Formula	Symmetry	Method	Result
C4H3NO3	P21/c	r2SCAN+rVV10	electric field gradient Vzz at N -5.99 ×10²¹ V/m²; ηQ(N) 0.51; size of the N NMR quadrupolar coupling CQ 2.96 MHz; highest NQR transition frequency for N 2.60 MHz
triclinic C8H5Cl2NO2S4	P-1	r2SCAN+rVV10	electric field gradient Vzz at N -13.2 ×10²¹ V/m²; ηQ(N) 0.09; size of the N NMR quadrupolar coupling CQ 6.54 MHz; highest NQR transition frequency for N 5.04 MHz
Ca3In2Si3O12	Ia-3d	r²SCAN	electric field gradient Vzz at Ca -3.25 ×10²¹ V/m²; ηQ(Ca) 0.43; size of the Ca NMR quadrupolar coupling CQ 3.20 MHz; highest NQR transition frequency for Ca 0.673 MHz; electric field gradient Vzz at In 4.28 ×10²¹ V/m²; ηQ(In) 0.00
MgPd4Ga3	R-3m	r²SCAN	electric field gradient Vzz at Mg -0.03 ×10²¹ V/m²
tetragonal BiMnO6Rh	P4_2nm	r2SCAN+U	electric field gradient Vzz at Bi 14.9 ×10²¹ V/m²; ηQ(Bi) 0.72; size of the Bi NMR quadrupolar coupling CQ 153 MHz; highest NQR transition frequency for Bi 24.3 MHz; electric field gradient Vzz at Mn 2.17 ×10²¹ V/m²; ηQ(Mn) 0.75
TlYBeF6	P21/m	r²SCAN	electric field gradient Vzz at Tl 2.64 ×10²¹ V/m²; ηQ(Tl) 0.64; electric field gradient Vzz at Y 3.58 ×10²¹ V/m²; ηQ(Y) 0.64; electric field gradient Vzz at Be -0.07 ×10²¹ V/m²; ηQ(Be) 0.74
tetragonal ordered Ba0.5Sr0.5MgGe	P4mm	r²SCAN	electric field gradient Vzz at Ba 3.34 ×10²¹ V/m²; ηQ(Ba) 0.00; size of the Ba NMR quadrupolar coupling CQ 19.1 MHz; highest NQR transition frequency for Ba 9.54 MHz; electric field gradient Vzz at Sr 3.80 ×10²¹ V/m²; ηQ(Sr) 0.00
trigonal Co3InTi2	P-3m1	r²SCAN	electric field gradient Vzz at In 1.23 ×10²¹ V/m²; ηQ(In) 0.00; size of the In NMR quadrupolar coupling CQ 22.9 MHz; highest NQR transition frequency for In 3.82 MHz
orthorhombic Al5Co6Hf	Cmmm	r²SCAN	electric field gradient Vzz at Hf -0.57 ×10²¹ V/m²; ηQ(Hf) 0.11; size of the Hf NMR quadrupolar coupling CQ 46.6 MHz; highest NQR transition frequency for Hf 9.97 MHz
orthorhombic CoMn4Ru	Cmmm	r²SCAN	electric field gradient Vzz at Co -2.31 ×10²¹ V/m²; ηQ(Co) 0.54; size of the Co NMR quadrupolar coupling CQ 23.5 MHz; highest NQR transition frequency for Co 4.88 MHz; electric field gradient Vzz at Ru 1.67 ×10²¹ V/m²; ηQ(Ru) 0.74
orthorhombic BiSnY	Cmcm	r2SCAN+rVV10	electric field gradient Vzz at Y -1.13 ×10²¹ V/m²; ηQ(Y) 0.38; electric field gradient Vzz at Sn -16.9 ×10²¹ V/m²; ηQ(Sn) 0.92; electric field gradient Vzz at Bi -59.6 ×10²¹ V/m²; ηQ(Bi) 0.09
orthorhombic CoPdTa	Cmcm	r²SCAN	electric field gradient Vzz at Ta -3.12 ×10²¹ V/m²; ηQ(Ta) 0.16; size of the Ta NMR quadrupolar coupling CQ 239 MHz; highest NQR transition frequency for Ta 51.1 MHz; electric field gradient Vzz at Co 3.95 ×10²¹ V/m²; ηQ(Co) 0.97
monoclinic Cs2KO7RbV2	C2/m	r²SCAN	electric field gradient Vzz at Cs -4.76 ×10²¹ V/m²; ηQ(Cs) 0.57; size of the Cs NMR quadrupolar coupling CQ 0.394 MHz; highest NQR transition frequency for Cs 0.082 MHz; electric field gradient Vzz at Rb 2.19 ×10²¹ V/m²; ηQ(Rb) 0.69
C10H4N2S4	P21/c	r2SCAN+rVV10	electric field gradient Vzz at N -7.38 ×10²¹ V/m²; ηQ(N) 0.60; size of the N NMR quadrupolar coupling CQ 3.65 MHz; highest NQR transition frequency for N 3.28 MHz
triclinic N9ScTi9	P-1	r²SCAN	electric field gradient Vzz at Sc 0.19 ×10²¹ V/m²; ηQ(Sc) 0.22; size of the Sc NMR quadrupolar coupling CQ 1.02 MHz; highest NQR transition frequency for Sc 0.218 MHz
monoclinic O7P2Ti	C2/c	r²SCAN	electric field gradient Vzz at Ti 1.61 ×10²¹ V/m²; ηQ(Ti) 0.92; size of the Ti NMR quadrupolar coupling CQ 9.63 MHz; highest NQR transition frequency for Ti 1.88 MHz; electric field gradient Vzz at P 4.47 ×10²¹ V/m²; ηQ(P) 0.09
monoclinic Si2SrZn2	P2_1/m	r²SCAN	electric field gradient Vzz at Sr 2.45 ×10²¹ V/m²; ηQ(Sr) 0.13; size of the Sr NMR quadrupolar coupling CQ 18.1 MHz; highest NQR transition frequency for Sr 3.01 MHz
tetragonal CuPt6Sn	P4/mmm	r²SCAN	electric field gradient Vzz at Cu 0.38 ×10²¹ V/m²; ηQ(Cu) 0.00; size of the Cu NMR quadrupolar coupling CQ 2.03 MHz; highest NQR transition frequency for Cu 1.01 MHz; electric field gradient Vzz at Sn 0.71 ×10²¹ V/m²; ηQ(Sn) 0.00
monoclinic La2Se4Sn	C2/m	r2SCAN+rVV10	electric field gradient Vzz at La 7.35 ×10²¹ V/m²; ηQ(La) 0.60; size of the La NMR quadrupolar coupling CQ 36.6 MHz; highest NQR transition frequency for La 7.55 MHz; electric field gradient Vzz at Sn -4.63 ×10²¹ V/m²; ηQ(Sn) 0.07
BaRhPdAl5	Imm2	r²SCAN	electric field gradient Vzz at Ba 10.2 ×10²¹ V/m²; ηQ(Ba) 0.46; size of the Ba NMR quadrupolar coupling CQ 58.4 MHz; highest NQR transition frequency for Ba 30.2 MHz; electric field gradient Vzz at Rh 1.67 ×10²¹ V/m²; ηQ(Rh) 0.52
monoclinic H4PtTl	C2/c	r²SCAN	electric field gradient Vzz at Tl -11.9 ×10²¹ V/m²; ηQ(Tl) 0.75
monoclinic Ba2CdO6Ru	C2/m	r²SCAN	electric field gradient Vzz at Ba -0.76 ×10²¹ V/m²; ηQ(Ba) 0.87; size of the Ba NMR quadrupolar coupling CQ 4.33 MHz; highest NQR transition frequency for Ba 2.42 MHz; electric field gradient Vzz at Cd 0.26 ×10²¹ V/m²; ηQ(Cd) 0.25
cubic Ba3CaCu	Pm-3m	r²SCAN	electric field gradient Vzz at Ba -4.95 ×10²¹ V/m²; ηQ(Ba) 0.00; size of the Ba NMR quadrupolar coupling CQ 28.3 MHz; highest NQR transition frequency for Ba 14.1 MHz; electric field gradient Vzz at Ca 0.00 ×10²¹ V/m²; electric field gradient Vzz at Cu 0.00 ×10²¹ V/m²
triclinic C15H15NO5	P-1	r2SCAN+rVV10	electric field gradient Vzz at N 3.79 ×10²¹ V/m²; ηQ(N) 0.65; size of the N NMR quadrupolar coupling CQ 1.87 MHz; highest NQR transition frequency for N 1.71 MHz
triclinic BaCr2O8Pa	P-1	r2SCAN+U	electric field gradient Vzz at Ba -5.90 ×10²¹ V/m²; ηQ(Ba) 0.40; size of the Ba NMR quadrupolar coupling CQ 33.7 MHz; highest NQR transition frequency for Ba 17.3 MHz
CoPt6Zn	P4/mmm	r²SCAN	electric field gradient Vzz at Co -3.30 ×10²¹ V/m²; ηQ(Co) 0.00; size of the Co NMR quadrupolar coupling CQ 33.5 MHz; highest NQR transition frequency for Co 7.18 MHz; electric field gradient Vzz at Zn 0.33 ×10²¹ V/m²; ηQ(Zn) 0.00
hexagonal Ag2La	P6/mmm	r²SCAN	electric field gradient Vzz at La 5.98 ×10²¹ V/m²; ηQ(La) 0.00; size of the La NMR quadrupolar coupling CQ 29.8 MHz; highest NQR transition frequency for La 6.38 MHz; electric field gradient Vzz at Ag 10.8 ×10²¹ V/m²; ηQ(Ag) 0.00
monoclinic AgBr6CsV	C2	r2SCAN+U+rVV10	electric field gradient Vzz at V -8.29 ×10²¹ V/m²; ηQ(V) 0.23; size of the V NMR quadrupolar coupling CQ 10.4 MHz; highest NQR transition frequency for V 2.22 MHz
monoclinic CuPaTe4Tl	P2_1/m	r2SCAN+rVV10	electric field gradient Vzz at Tl -8.36 ×10²¹ V/m²; ηQ(Tl) 0.53; electric field gradient Vzz at Cu -3.12 ×10²¹ V/m²; ηQ(Cu) 0.36; size of the Cu NMR quadrupolar coupling CQ 16.6 MHz; highest NQR transition frequency for Cu 8.46 MHz
rhombohedral F6Fr2GaNa	R-3m	r²SCAN	electric field gradient Vzz at Na -0.103 ×10²¹ V/m²; ηQ(Na) 0.00; size of the Na NMR quadrupolar coupling CQ 0.258 MHz; highest NQR transition frequency for Na 0.129 MHz
rhombohedral HfN8Ta3Ti4	R-3m	r²SCAN	electric field gradient Vzz at Hf -2.14 ×10²¹ V/m²; ηQ(Hf) 0.00; size of the Hf NMR quadrupolar coupling CQ 174 MHz; highest NQR transition frequency for Hf 37.3 MHz; electric field gradient Vzz at Ta 2.31 ×10²¹ V/m²; ηQ(Ta) 0.33
orthorhombic ordered In2Se0.5S2.5	Pmmn	r2SCAN+rVV10	electric field gradient Vzz at Se -18.8 ×10²¹ V/m²; ηQ(Se) 0.25